Computed values

compound & space group & case & method & remark & result \\
\hline
cubic Al$_{3}$InP$_{4}$ & #215 & manganese-for-indium substitution (MnIn), an ordered alloy & r²SCAN with HSE06 band edges & this method missed its lab check & highest stable charge 1 e; lowest stable charge -1 e \\
monoclinic Al$_{7}$BN$_{8}$ & #8 & nickel-for-aluminum substitution (NiAl), an ordered alloy, on the 4b site with 4 N neighbours at a mean 1.90 Å & DD-RSH-CAM & a charge may not be stable; this method missed its lab check & highest stable charge 3 e \\
cubic AlGa$_{7}$As$_{8}$ & #216 & carbon-for-gallium substitution (CGa), an ordered alloy, on the 4a site with 4 As neighbours at a mean 2.46 Å & r²SCAN with HSE06 band edges & a further charge may be stable; this method missed its lab check & highest stable charge 1 e; lowest stable charge -1 e \\
zinc-blende CdTe & F-43m & interstitial F & HSE & a lower state may be missing; this method missed its lab check & highest stable charge 1 e; lowest stable charge -1 e \\
zinc-blende cadmium sulphide & #216 & rhodium-for-cadmium substitution (RhCd) & r²SCAN with HSE06 band edges & - & highest stable charge 2 e; lowest stable charge 0.00 e \\
tetragonal AlGaSb$_{2}$ & #115 & sulfur-for-antimony substitution (SSb), an ordered alloy & DD-RSH-CAM & this method missed its lab check & highest stable charge 1 e; lowest stable charge 0.00 e \\
AlSb & F-43m & interstitial K & r²SCAN+rVV10 with HSE06 band edges & a lower state may be missing & highest stable charge 1 e; lowest stable charge 0.00 e \\
zinc-blende gallium(III) phosphide & - & selenium-for-phosphorus substitution (SeP) & DD-RSH-CAM & this method missed its lab check & highest stable charge 1 e; lowest stable charge 0.00 e \\
MgZn7Se8 & F-43m & Nb on Zn's site, an ordered alloy, on the 4b site with 4 Se neighbours at a mean 2.47 Å & DD-RSH-CAM & a charge may not be stable & highest stable charge 3 e \\
rock-salt lead(II) sulfide & - & potassium interstitial defect (K$_{\mathrm{i}}$) & HSE & a lower state may be missing; this method missed its lab check & highest stable charge 1 e; lowest stable charge 0.00 e \\
tetragonal BaTiO3 & P4mm & Pd on Ti's site & HSE & the perfect host is probably unstable at 0 K; a further charge may be stable & highest stable charge 0.00 e \\
magnesium aluminum oxide spinel & #227 & calcium-for-aluminum substitution (CaAl) & HSE & a lower state may be missing; a further charge may be stable; not checked against measurements & highest stable charge 1 e; lowest stable charge -1 e \\
luzonite-type AlGa$_{3}$As$_{4}$ & - & fluorine interstitial defect (F$_{\mathrm{i}}$), an ordered alloy & DD-RSH-CAM & a lower state may be missing; this method missed its lab check & highest stable charge 1 e; lowest stable charge -1 e \\
orthorhombic silicon carbodiimide nitride & #41 & tungsten-for-carbon substitution (WC) & r²SCAN with HSE06 band edges & a further charge may be stable & highest stable charge 2 e \\
CH occupying one S site in an unsupported 1T-phase ZrS$_{2}$ monolayer & - & - & HSE & - & highest stable charge 1 e; lowest stable charge -1 e \\
monoclinic BiSbTe$_{3}$ & #10 & ruthenium-for-antimony substitution (RuSb), an ordered alloy & DD-RSH-CAM & this method missed its lab check & highest stable charge 0.00 e; lowest stable charge -1 e \\
trigonal yttrium oxyfluoride & - & vanadium-for-yttrium substitution & r²SCAN with HSE06 band edges & this method missed its lab check & highest stable charge 2 e \\
HZO & #65 & potassium-for-zirconium substitution (KZr) & DD-RSH-CAM & a further charge may be stable & highest stable charge 1 e; lowest stable charge -3 e \\
cubic AlGa$_{3}$P$_{4}$ & #215 & silver interstitial defect (Ag$_{\mathrm{i}}$), an ordered alloy & DD-RSH-CAM & a lower state may be missing; this method missed its lab check & highest stable charge 1 e; lowest stable charge -1 e \\
tetragonal AlInP$_{2}$ & #115 & platinum interstitial defect (Pt$_{\mathrm{i}}$) & DD-RSH-CAM & a lower state may be missing; a charge may not be stable; this method missed its lab check & highest stable charge 2 e \\
vacancy of B beside O on N's site in free-standing monolayer h-BN & - & - & HSE & - & highest stable charge 0.00 e; lowest stable charge -1 e \\
CuAu-I AlGaAs$_{2}$ & - & palladium-for-gallium substitution (PdGa), an ordered alloy & DD-RSH-CAM & - & highest stable charge 1 e; lowest stable charge -2 e \\
zinc-blende ZnS & - & nitrogen interstitial defect (N$_{\mathrm{i}}$) & r²SCAN with HSE06 band edges & a lower state may be missing & highest stable charge 1 e; lowest stable charge -1 e \\
Al4Sb3As & P-43m & Sn on Al's site, an ordered alloy & HSE & a further charge may be stable; this method missed its lab check & highest stable charge 1 e; lowest stable charge 0.00 e \\
anosovite-type tantalum(V) nitride & - & iron interstitial defect (Fe$_{\mathrm{i}}$) & r²SCAN with HSE06 band edges & a lower state may be missing; a further charge may be stable & highest stable charge 4 e; lowest stable charge 0.00 e \\
monoclinic Al$_{7}$InN$_{8}$ & #8 & strontium-for-aluminum substitution (SrAl), an ordered alloy, on the 2a site with 4 N neighbours at a mean 1.91 Å & HSE & not checked against measurements & highest stable charge 1 e; lowest stable charge -1 e \\
rhombohedral indium gallium zinc oxide & #160 & strontium-for-gallium substitution (SrGa) & HSE & the carriers may be the host's own; a charge may not be stable; not checked against measurements & highest stable charge 1 e \\
alpha-GeSe & Pnma & Er on Ge's site & DD-RSH-CAM & a further charge may be stable; this method missed its lab check & highest stable charge 1 e; lowest stable charge 0.00 e \\
tetragonal PTO & - & scandium-for-lead substitution (ScPb) & HSE & a further charge may be stable; this method missed its lab check & highest stable charge 1 e; lowest stable charge 0.00 e \\
Ge4SeS3 & P-1 & interstitial Pd, an ordered alloy & r²SCAN+rVV10 with HSE06 band edges & a lower state may be missing; a further charge may be stable; a charge may not be stable & highest stable charge 2 e \\
cubic Al$_{3}$GaP$_{4}$ & #215 & strontium-for-gallium substitution (SrGa), an ordered alloy & DD-RSH-CAM & this method missed its lab check & highest stable charge 1 e; lowest stable charge -1 e \\
2H-MoS2 & P63/mmc & interstitial Au & HSE & a lower state may be missing; this method missed its lab check & highest stable charge 1 e \\